Li₃CuV₄O₁₂ (C2) was studied in HSE06, where its calculated least direct gap equals 1.97 eV. Sr2Ag3Ga5 (Ibam) was studied in r2SCAN, where its shear modulus equals 23 GPa and its Young's modulus equals 60 GPa. GdBi3Fe4O12 (Pm) was studied in r2SCAN+U (remark: the magnetic order is undecided), where its largest atomic moment equals 6.86 μB, its magnetisation equals 0.34 T and its lead of parallel spins over the best other order equals -161 meV per magnetic atom. Within r2SCAN+rVV10, FeVTe₃ (P2₁/m) is found to have a volume of 26 Å³/atom. Within r2SCAN+rVV10, Na₃(BH₄)₂ (R-3m) is found to have a volume of 12 Å³/atom. Within r2SCAN, LaNi (Cmcm) (spin-restricted) is found to have a shear modulus of 12.8 GPa and a Young's modulus of 35.6 GPa. Within r2SCAN, phosphorus nitride imide (P2₁2₁2₁) is found to have a net magnetic moment of 0.0 μB/atom. Within r2SCAN0, LuInF6 (Fm-3m) is found to have a formation energy of -3.7 eV/atom. The (10-12) surface of PbSc3N2 (P63/mmc) was studied in r2SCAN+rVV10, where its surface energy equals 1.7 J/m2. Be2(BO3)F (R-3c) was studied in G₀W₀@r2SCAN, before the exciton, where its calculated band gap by G0W0, before the exciton equals 10.05 eV. V₃Si₂O₈ (Pc) was studied in r2SCAN+U, where its net magnetic moment equals 0.0 μB/atom. Hf3S4 (Cmmm) was studied in r2SCAN, where its shear modulus equals 54 GPa and its Young's modulus equals 140 GPa.